Simulation summary

r2SCAN run on monoclinic Cu₂ZnSiSeS₃ (#8) finished: electric field gradient Vzz at Cu = -1.94 ×10²¹ V/m², copper electric field gradient (EFG) asymmetry parameter = 0.98, size of the Cu NMR quadrupolar coupling CQ = 10.3 MHz, highest Cu NQR frequency = 5.93 MHz, electric field gradient Vzz at Zn = 3.11 ×10²¹ V/m², zinc electric field gradient (EFG) asymmetry parameter = 0.06
r2SCAN run on BiGaGeO5 (C2/c) finished: m*_DOS (electrons) = 1.7 m_0, NC (300 K) = 5.8e+19 cm⁻³, energy separation between the two lowest conduction bands = 1.49 eV, hole effective mass = 1.6 m_0, DOS effective mass m*_DOS (holes) = 2.2 m_0, effective valence band density of states (300 K) = 8.5e+19 cm⁻³
r2SCAN run on monoclinic Mo₂P₃ (#12) finished: molybdenum 4d density of states at the Fermi energy per eV per molybdenum atom = 0.52, phosphorus 3p density of states at the Fermi energy per eV per phosphorus atom = 0.13
r2SCAN run on monoclinic Pd₅Cu₂Ag₅ (#12) finished: palladium 4d density of states at the Fermi energy per eV per palladium atom = 0.34, copper 3d density of states at the Fermi energy per eV per copper atom = 0.13, silver 4d density of states at the Fermi energy per eV per silver atom = 0.052
r2SCAN+rVV10 run on orthorhombic Hg₄SeS₃ (#31) finished: g(EF) = 0.004 per eV per atom
r2SCAN shifted to the HSE06 gap run on monoclinic Na₂CaGe₆O₁₄ (#5) finished: refractive index at 589 nm for light polarized at 5° to a = 1.74, refractive index for 589 nm light polarised parallel to the b-axis = 1.74, refractive index (589 nm, nearly ⊥ ab plane) = 1.79
r2SCAN run on tetragonal Hf₂ZrMo (#123) finished: mean atoms-in-molecules (AIM) charge on Hf = 0.57 e, mean atoms-in-molecules (AIM) charge on Zr = 0.22 e, mean atoms-in-molecules (AIM) charge on Mo = -1.36 e
r2SCAN+rVV10 run on monoclinic C₄H₁₁NO₂ (#14) finished: m*_DOS (electrons) = 1.2 m_0, NC (300 K) = 3.2e+19 cm⁻³, energy separation between the two lowest conduction bands = 0.37 eV, hole effective mass = 1.9 m_0, DOS effective mass m*_DOS (holes) = 1.8 m_0, effective valence band density of states (300 K) = 6.2e+19 cm⁻³
r2SCAN+rVV10 run on monoclinic LiRaBiSe₃ (#11) finished: n(Bi 6s) per atom summed over filled states = 2.0, centroid of the occupied Bi 6s PDOS (E_VBM = 0) = -9.80 eV, n(Bi 6p) per atom summed over filled states = 2.3, n(Se 4p) per atom summed over filled states = 5.0, centroid of the occupied Se 4p PDOS (E_VBM = 0) = -1.49 eV
r2SCAN run on rhombohedral Tb₂PtAl₆Si₄ (#166) finished: R(450 nm) = 45 %, R(550 nm) = 53 %, R(633 nm) = 54 %, R(650 nm) = 53 %
r2SCAN run on orthorhombic Li₃Au₃Zn₂ (#71) finished: Bader volume averaged over Li sites = 3.3 Å3, Bader volume averaged over Au sites = 26.4 Å3, Bader volume averaged over Zn sites = 14.6 Å3
r2SCAN+U run on monoclinic CaFeF₄ (#15) finished: electric field gradient Vzz at Ca = 0.98 ×10²¹ V/m², calcium electric field gradient (EFG) asymmetry parameter = 0.90, size of the Ca NMR quadrupolar coupling CQ = 0.969 MHz, highest Ca NQR frequency = 0.190 MHz, electric field gradient Vzz at Fe = 18.9 ×10²¹ V/m², iron electric field gradient (EFG) asymmetry parameter = 0.22
r2SCAN+U run on orthorhombic BaAc₃Fe₄O₁₂ (#38) finished: minimum Fe–O interatomic distance = 1.97 angstrom, minimum Ac–O interatomic distance = 2.69 angstrom, minimum Ba–O interatomic distance = 2.76 angstrom
r2SCAN+rVV10 run on orthorhombic K₂AgP (#63) finished: rigidity modulus = 14.0 GPa, Young modulus = 35.9 GPa, Poisson ratio (ν) = 0.28, density ρ = 3.29 g/cm3, bulk modulus = 27.2 GPa, universal anisotropic index = 1.3
r2SCAN+rVV10 shifted to the HSE06 gap run on C16H22N2 (P-1) finished: lowest photon energy with direct absorption coefficient α_dir ≥ 1 μm⁻¹ = 4.25 eV, computed energy difference ΔE (absorption onset minus band gap) = 0.10 eV, lowest photon energy with direct absorption coefficient α_dir ≥ 10 μm⁻¹ = 4.28 eV, α at 589 nm (direct transitions only) = 0.00 per μm, ideal solar cell efficiency for a 0.5 μm thick absorber with direct absorption only = 0.0 %
r2SCAN run on orthorhombic MgAg (#62) finished: minimum Mg–Ag interatomic distance = 2.83 angstrom